First-principles data

3C-SiC (F-43m), Rh on Si's site; r²SCAN; Bader charge of the Rh atom (defect charge +1): 0.61 e
2H-MoS<sub>2</sub> (P6<sub>3</sub>/mmc), Rh substituting for Mo; r2SCAN+rVV10; Bader charge of the Rh atom (defect charge -1): 0.35 e; Bader charge of the Rh atom (defect charge -2): 0.36 e
2H-WSe<sub>2</sub> (P6<sub>3</sub>/mmc), Rh substituting for W; r2SCAN+rVV10 (remark: this charge state isn't settled); Bader charge of the Rh atom (defect charge 0): 0.19 e
CuAu-ordered Ga<sub>0.5</sub>Al<sub>0.5</sub>As (P-4m2), Rh substituting for Ga, an ordered alloy; r²SCAN (remark: this charge state isn't settled); Bader charge of the Rh atom (defect charge 0): -0.02 e; Bader charge of the Rh atom (defect charge -1): 0.00 e